| Crystal | Symmetry | Method | Bulk modulus [GPa] |
|---|---|---|---|
| Pb3C2Ge | P3m1 | PET-OMAD-S (machine-learned potential) | 60 |
| AgCu2Al | Imm2 | EAM (force field) | 116 |